DFT results

Within r²SCAN, Cu₃Mg₂Si (R3̄m, No. 166) is found to have a V/N of 14.0 Å^3/atom.
Within PET-OMat-S (machine-learned potential), stannite-type ZnAg₂GeS₄ is found to have a lowest ω_opt(Γ) (< 0 if imaginary) of 49.08 cm⁻¹.
Nb2CdC (P63/mmc) was studied in rSCAN, where its V/N equals 15.7 Å^3/atom.
Within DFT-LDA, TlWOBr₄ (C2/m, No. 12) is found to have an electronic density of states near the Fermi level (within about 0.4 eV) of 0.551 states/eV per atom.
InTaTiC (P6₃mc, No. 186) was studied in WC, where its electronic density of states near the Fermi level (within about 0.2 eV) equals 0.335 states/eV per atom.
WZrHf₂N₄ (Pmm2, No. 25) was studied in PET-MAD-S 1.6 (machine-learned potential), where its V/N equals 11.1 Å^3/atom.
SnZn₂SiN₄ (I4̄, No. 82) was studied in GGA-PBEsol, where its K0 equals 176 GPa.
ZnPt₂ScLa (I4̄m2, No. 119) (-1.5% biaxial strain in the (001) plane) was studied in HSEsol (remark: without LO-TO splitting), where its highest Γ-point phonon frequency equals 255 cm⁻¹.
GaNiPdZr (F4̄3m, No. 216) was studied in r2SCAN+rVV10, where its ΔEf equals -0.62 eV per atom.
Within GGA-PBEsol, Zr3AgZn2 (P4/mmm) is found to have a ΔEf of -0.21 eV per atom.
AgCuSrBa (F4̄3m, No. 216) (on the lattice of BaSrPdAg) was studied in r²SCAN, where its electronic density of states near the Fermi level (within about 0.2 eV) equals 0.735 states/eV per atom, its Fermi-surface average of vF equals 4.944 10⁵ m/s, its Drude plasma energy ħω_p averaged over directions equals 4.371 eV and its ⟨ρλ⟩ (orientational average) equals 13.99 10⁻¹⁶ Ω m².
Within GGA-PBEsol, Ir₃Ru₂NiSc₆ (C2/m, No. 12) (+3% uniaxial strain along [010], other dimensions held) is found to have an electronic density of states near the Fermi level (within about 0.4 eV) of 0.369 states/eV per atom, an elastic strain energy of 11.70 meV per atom and a uniaxial stress (tension positive) of 7.499 GPa.